Computed values

O(2×1)/Mo(110) with threefold-hollow adsorption at θ_O = 0.5, N atom (in C6H16NSi; bonded to 2 C and Si) of reacted SiH3(NiPr2) (split into C6H16NSi (on O) and H (on Mo)), coverage 0.89 per nm² by r2SCAN on r2SCAN+rVV10 geometries (remark: other products may be lower; the hole is probably overscreened in this small cell) → Bader charge on N in the core-hole state, including the charge of the hole -1.34 e, screening electrons gained by the adsorbate with the core hole (Bader count, which overstates charge transfer) 0.26
*CH₂N → *CH₂ + *N over Cu(111) by rev-vdW-DF2 (remark: not checked against measurements) → energy of reaction with all species adsorbed separately 1.87 eV
Al₂O₃ on (0001) GaN, Al atom (bonded to 4 O at 1.81 to 1.95 Å and 1 N at 1.94 Å; 1.0 Å into the amorphous Al2O3 from the interface at the N face (000-1) of GaN) in a stack by hybrid DFT (HSE06) (remark: one small model of the interface; the glass has partly ordered) → IAO-derived net atomic charge q(Al) in the ground state 1.26 e
a-InGaZnO (In:Ga:Zn = 1:3:2), Ga atom (bonded to 5 O at 1.86 to 2.08 Å), defect-free, quenched sample 5 by LAK on r2SCAN geometries (remark: such values missed their lab check; a learned potential made the glass) → ⁷¹Ga quadrupolar coupling constant C_Q 11.9 MHz
polar orthorhombic (Pca21) HfO2 with Cr on 18.8% of the cation sites and compensating vacancies on 4.69% of the O sites, stress-free, one quasi-random Hf26Cr6O61 cell by DFT (r2SCAN) (remark: not checked against measurements; uncertain, as one strain is very soft) → polycrystalline bulk modulus in the Hill approximation 171 GPa, shear modulus (Voigt–Reuss–Hill average) 80 GPa
reaction cyclo[CCCHCHCH]* → CCHCHCHC* on Sc/Si-terminated ScSi(010) (axes c < a < b) by optB88-vdW//rev-vdW-DF2 (remark: not checked against measurements) → energy of reaction with all species adsorbed separately 0.45 eV
gaseous RuS3⁻, doublet, anion of: ruthenium trisulfide by ωB97X-D3(BJ) → E_ZPE 0.122 eV
amorphous In-Ga-Zn oxide (In:Ga:Zn = 5:1:6), O atom (bonded to 1 In and 3 Zn; 2.72 Å from the defect) at an O vacancy holding one H (charge +1; as H on metal; the missing O was bonded to 1 In and 3 Zn; nearest metals Zn at 1.8 Å, In at 2.1 Å, Zn at 2.4 Å, Zn at 2.4 Å and In at 3.6 Å) by DFT (r2SCAN) (remark: not checked against measurements; a learned potential made the glass; without the cell's charged background, about 0.2 eV higher per unit of positive charge; with the core hole its sign may differ) → initial-state O 1s binding energy relative to the average for oxygen in the defect-free film -0.25 eV, initial-state O 1s core-level binding energy shift relative to the same atom in the defect-free structure 0.42 eV
SiMe3(OH) adsorbed on Si0.5Ge0.5(100)-(2×1), with one H on each dimer atom, coverage 0.82 per nm², intact by HSE06-D3//r2SCAN+rVV10 (remark: not checked against measurements; one random arrangement of the alloy) → ΔE_ads (negative means binding) -0.50 eV
HNMe2 adsorbed on a free sheet of graphene, coverage 0.77 per nm², intact by rev-vdW-DF2//r2SCAN+rVV10 → ΔE_ads (negative means binding) -0.30 eV
bulk MgCl2 (space group R-3m), etch reaction MgCl2(s) + C2H6(g) → MgCl(C2H5)(g) + HCl(g) by r2SCAN+rVV10 → overall reaction energy per removed atom 5.13 eV
NH₂ adsorption complex on clean W(110), coverage 0.88 per nm², intact by RPA@PBEsol//r2SCAN+rVV10 (remark: not checked against measurements; at best metastable, as a reacted form is lower in r2SCAN+rVV10) → ΔE_ads (negative means binding) -3.68 eV
one palladium atom on free-standing graphene with a double vacancy whose 4 edge atoms are replaced by oxygen by RPBE on r2SCAN+rVV10 geometries (remark: the same calculation in r2SCAN+rVV10 missed its lab check) → binding strength at the deepest site, measured from the isolated atom (positive if bound) 0.92 eV, transition-state energy for penetration relative to the free atom 1.18 eV, ΔE at the most stable site, relative to an adatom on the defect-free sheet -0.27 eV, saddle-point energy for permeation through the sheet, relative to an adatom on the pristine sheet 1.83 eV
CH₃CH(CH₂)NCHCNC(CH₂)CH₂/Ni(111) by rev-vdW-DF2 (remark: this method missed its lab check) → E_f [CH₄(g)/NH₃(g)/H₂(g) reference] 8.01 eV
an extra Al atom in amorphous In2O3, charge +3, Fermi level at mid-gap, mean over cells' lowest sites by DD-PBE0 on r2SCAN geometries (remark: not checked against measurements; a learned potential made the glass) → formation energy with μ_Al set to the energy of an isolated Al atom -11.60 eV
diamond cubic Si, H interstitial paired with the C interstitial (Hᵢ–Cᵢ), charge -1, C1 symmetry, local vibrational mode: the 4th highest of 6 by DFT (r2SCAN) → mode kinetic energy fraction on the defect C 0.71, higher of the kinetic energy distribution (KED) fractions for the 2 silicon atoms 1.88 Å from the defect's carbon 0.09, mode kinetic energy fraction on the defect H 0.09, fractional contribution to the mode kinetic energy from a Si neighbour 1.89 Å away from the C of the defect 0.06, lesser of the fractional contributions to the mode kinetic energy from the 2 Si neighbours 1.88 Å away from the C of the defect 0.05, angle of the mode eigenvector to a ⟨111⟩ axis at the defect's carbon atom 16 °
slab model of the monoclinic HfO₂ (001) surface (P21/c, free-standing, 7 cation layers), bare by r2SCAN+rVV10 (remark: not checked against measurements) → mean cation q_Bader (cation layer 1 from the surface, two-face average) 2.59 e, mean cation q_Bader (cation layer 2 from the surface, two-face average) 2.65 e, mean cation q_Bader (cation layer 3 from the surface, two-face average) 2.65 e, mean cation q_Bader (cation layer 4 from the surface, two-face average) 2.65 e
I atom transfer from adsorbed SiClI₂ to the Si-terminated Mo₃Si(110) surface, leaving SiClI* by r2SCAN+rVV10//rev-vdW-DF2 (remark: the same calculation in rev-vdW-DF2 missed its lab check) → ETS − EIS, with the adsorbed reactant as initial state 0.20 eV
amorphous Si₃N₄ with surface densities of 4.3 NH₂ and 4.3 NH per nm², reaction N-H* + TiCl4 → N-TiCl3* + HCl at a full inhibitor layer of acetic acid (bound by AcOH + NH2* → C2H3O2* + NH3; 4.3 per nm²), 1.16 nm² cell, gas at 10 Pa by transition-state theory on optB88-vdW//r2SCAN+rVV10 (remark: not checked against measurements; its edge-sharing tetrahedra may be unusually reactive; one patch of a glass that a learned potential made; the slab has a lower form; with estimated vibrations) → kB T² d ln k/dT for the reaction from the adsorbed state at 250 °C 1.30 eV, decadic logarithm of the rate coefficient in s⁻¹ for reaction out of the adsorbed state at 250 °C 0.5, log10(k_−1/s⁻¹) for the reverse step at 250 °C 8.8, log10 γ (γ = reaction probability per collision) at 250 °C -6.7
the reaction Ni(tmeda)Cl2* + SiCl3* → Ni(tmeda)Cl* + SiCl4* on Ni/Si-terminated NiSi(111), tmeda: tetramethylethylenediamine by optB88-vdW//rev-vdW-DF2 (remark: the same calculation in rev-vdW-DF2 missed its lab check; the path may rise further; only an estimate, as no saddle converged) → activation barrier with respect to the separately adsorbed reactants 0.50 eV
two-atom system of uncharged Zn and Nb in free space, lowest electronic state found, spin-unrestricted by scalar-relativistic r2SCAN → N↑ − N↓ at 0.3 Å separation 3, N↑ − N↓ at 0.35 Å separation 3, N↑ − N↓ at 0.4 Å separation 3, N↑ − N↓ at 0.45 Å separation 1, N↑ − N↓ at 0.5 Å separation 1, N↑ − N↓ at 0.6 Å separation 3
zinc-blende GaP (space group F-43m), O on P's site next to interstitial H, in its lowest form at each charge by DFT (r2SCAN) (remark: not checked against measurements) → relaxation volume ΔV_rel of the 0 charge state -7.4 Å3, slope of the defect formation energy versus biaxial strain in the (001) plane (tensile positive) for charge state 0 46 meV/%, dE_f/dε for uniaxial stress ∥ [110] (ε > 0 in tension, q = 0, min. over orientations) -43 meV/%, dE_f/dε for uniaxial stress ∥ [110] (ε > 0 in tension, q = 0, max. over orientations) 88 meV/%
a-InGaZnO (In:Ga:Zn = 2:1:1), O atom (of those within 4 Å) whose 1s level changes most at an O vacancy (charge 0) by r2SCAN with half a core hole (remark: such values missed their lab check; a learned potential made the glass; some sites may ionize in a larger cell; some sites include a lasting rearrangement of the glass) → O K-edge XAS onset shift vs. the same atom without the defect (mean of 16 sites) -0.38 eV, O K-edge XANES onset shift vs. the same atom without the defect (min of 16 sites) -1.35 eV, defect-induced shift of the O K-edge XAS onset for the same atom (highest of 16 sites) 0.21 eV, standard deviation (1σ) of the O K-edge absorption onset shift over 16 sites 0.37 eV, chemical shift of the O K-edge NEXAFS onset from the same atom's defect-free value, mean across the 3 sites with 2 In and 1 Ga in the first coordination shell -0.46 eV, chemical shift of the O K-edge NEXAFS onset from the same atom's defect-free value, mean across the 4 sites with 2 In and 1 Zn in the first coordination shell -0.75 eV
OH-terminated amorphous Al₂O₃ (7.2 OH nm⁻²), N atom (bonded to 2 C, and to Al of the surface) of intact adsorbed pyridine, coverage 0.90 per nm² by r2SCAN+rVV10 (remark: one small patch, and a learned potential made the glass; the surface is metastable, as it has a lower form) → bonded N–C distance 1.34 angstrom, adsorbate–substrate bond distance d(N–Al) 2.04 angstrom, Δz above the uppermost heavy atom of the adsorbate-free surface 0.1 angstrom